Calculated properties

We ran r2SCAN on neutral antisite arsenic on the aluminum sublattice (site 2 of 2) in rhombohedral GaAl2BAs4 (space group R3m, rhombohedral) (calculated in a cell of 32 atoms) and found that its mean outward shift of the defect site's first shell of neighbours is 0.130 Å and its largest shift of a host atom is 0.212 Å.

We ran r2SCAN on the (100) surface of La3B4 (space group Immm) (4.8 Å film) and found that its mean distance to the nearest neighbour is 2.051 Å, its distance between the film's outermost nuclei is 3.954 Å and its shortest distance between two atoms is 1.589 Å.

When tetragonal Co3RuNi2Ga6 (space group I4mm, tetragonal) is calculated with PET-OMat-S (machine-learned potential), the bulk modulus is 166 GPa.

We ran r2SCAN on tetragonal AgCu3(110) (space group P4/mmm, tetragonal) (d_slab = 7.6 Å) and found that its work function is 4.45 eV.

When trigonal Cs3RbK2Sb2(11-20) (space group P3m1, trigonal) (d_slab = 9.2 Å) is calculated with PBEsol, the surface energy is 0.24 J/m².

We ran r²SCAN+SOC on neutral antisite silicon on the germanium sublattice (site 5 of 6) in monoclinic Ge6Si5C (space group Pm, monoclinic) (72-site supercell, all Δμ = 0 relative to the elemental phases) (remark: doubtful: it includes the strain energy of another functional's geometry) and found that its defect formation energy is -0.08 eV.

When HfTiGe2O8 (space group Imm2) is calculated with LDA, the calculated widest gap near the Fermi level is 1.528 eV and the calculated gap between filled and empty levels is 1.528 eV.

When orthorhombic trivanadium heptoxide (V3O7) (space group Pmmn, orthorhombic) is calculated with HSE06+D3(BJ), the calculated gap between filled and empty levels is 1.889 eV and the largest spin moment on one atom is 1.014 μB.

When tetragonal IrCo2Pt(100) (space group P4/nmm, tetragonal) (d_slab = 5.6 Å) is calculated with r2SCAN (remark: doubtful: it includes the strain energy of another functional's geometry), the surface energy is 2.33 J/m².

When orthorhombic SrCuInSe3 (space group Cmcm, orthorhombic) is calculated with HSE06, the calculated band gap is 0.94 eV.

We ran r2SCAN on a neutral vacant platinum site (next to 3 Se and 3 Te) in trigonal Pt3TeS2Se3 (space group P3m1, trigonal) (36-site supercell, all Δμ = 0 relative to the elemental phases) (remark: doubtful: it includes the strain energy of another functional's geometry) and found that its defect formation energy is 2.51 eV.

When cubic Al3InN4 (space group Pm-3m, cubic) is calculated with PBEsol, the volume is 9.6 Å³ per atom.